Simulation summary

At the DFT (r2SCAN) level, a neutral barium-site vacancy (VBa) (site 1 of 2) in Ba3AlSn2O9 [P-3m1] (30-atom cell) shows a density of states within about 0.4 eV of the Fermi level of 0.746 states/eV per atom.
According to DFT (r2SCAN), antimony at the tin position (SbSn) in Zr5Sn3P [P6_3/mcm] (1 in 12) has a density of states within about 0.4 eV of the Fermi level of 0.466 states/eV per atom.